CaSrN2 (space group C2/m, monoclinic), temp. 300 K
functional: DFT (r2SCAN)
percentage of lattice thermal conductivity from wave-like tunnelling: 3

Cu3Zn(OH)6Cl2 (space group R-3m), at 300 K
functional: DFT (r2SCAN)
percentage of lattice thermal conductivity from wave-like tunnelling: 7